DFT results

According to r²SCAN, RbCdZrF7 (Cmcm) has a volumetric mass density of 4.34 g/cm3, an E_hull (compound itself excluded from the hull) of 2 meV per atom and an E_coh of 4.80 eV atom⁻¹.
At the PBE level, SrCaGe (Pnma) shows a volumetric mass density of 3.58 g/cm3, an E_hull (compound itself excluded from the hull) of -36 meV per atom and an E_coh of 3.03 eV atom⁻¹.
At the PBE level, MnBe (Pm-3m) shows a volumetric mass density of 5.34 g/cm3, an E_hull (compound itself excluded from the hull) of 108 meV per atom, an E_coh of 3.90 eV atom⁻¹ and a total DOS at the Fermi energy of 0.59 per eV per atom.
At the r2SCAN+D3 level, Hg5Br3Cl (Cm) shows a volumetric mass density of 7.97 g/cm3 and an E_hull (compound itself excluded from the hull) of 16 meV per atom.
At the r²SCAN level, ScGa3N4 (Pm-3m) shows a volumetric mass density of 6.45 g/cm3, an E_hull (compound itself excluded from the hull) of 439 meV per atom and an E_coh of 4.56 eV atom⁻¹.
According to r²SCAN, alpha-NaAlO2 has a volumetric mass density of 3.63 g/cm3, an E_hull (compound itself excluded from the hull) of 28 meV per atom and an E_coh of 5.37 eV atom⁻¹. Experiment gives it a density of 3.61 g/cm³ (α-NaFeO2 type, high-pressure form, synthesised at 110 kbar and 900 C).
According to r²SCAN, CsTiO2 (Fd-3m) has a volumetric mass density of 4.26 g/cm3, an E_hull (compound itself excluded from the hull) of 188 meV per atom, an E_coh of 5.24 eV atom⁻¹ and a total DOS at the Fermi energy of 0.41 per eV per atom.
At the PBE level, BiScF6 (Fm-3m) shows a volumetric mass density of 3.79 g/cm3 and an E_coh of 4.88 eV atom⁻¹.